Calculated properties

Calculations on the reaction Ru(chd)(CO)3* → Ru(cyclo[CH2CHCHCHCHCH])(CO)3* + H* on Ru(0001) precovered with 10.1 O per nm² (1.59 nm² cell, chd: 1,3-cyclohexadiene) with optB88-vdW//rev-vdW-DF2 (remark: the same calculation in rev-vdW-DF2 missed its lab check on clean surfaces' barriers) yield a reaction barrier measured from the adsorbed reactant of 0.78 eV, a reverse E_a relative to isolated adsorbed products of 0.83 eV and an apparent activation energy relative to the gas-phase reactant of -0.45 eV.